Calculated properties

Q: What does ωB97M-V//ωB97X-D3(BJ) give for the gas-phase dissociation B(SiH3)3⁺ (rearranged) → B(SiH3)2 + SiH3⁺ (remark: not checked against measurements)?
A: The dissociation energy at 0 K is 2.85 eV.